Within DFT (r2SCAN), an O atom (bonded to 1 Ga and 3 Zn; to 1 In, 1 Ga and 2 Zn without the defect; 2.59 Å from the defect) at interstitial H (charge -1; as H on metal; nearest metals In at 1.8 Å, Zn at 1.9 Å, Zn at 2.1 Å, Zn at 2.3 Å and In at 3.2 Å) in InGaZnO₄ (amorphous, quench rate = 3 K/ps) (remark: not checked against measurements; a learned potential made the glass; usually not the lowest form at this charge; includes a lasting rearrangement of the glass; without the cell's charged background, about 0.2 eV higher per unit of positive charge; with the core hole its sign may differ) is found to have an O 1s binding energy shift in the initial-state approximation, relative to the O mean in the pristine film of 0.11 eV and an initial-state O 1s core-level binding energy shift relative to the same atom in the defect-free structure of -0.13 eV.